First-principles data

- K3RbPd2H4 [Amm2]: EV93 hole mass (harmonic mean over directions) 1.378 m_e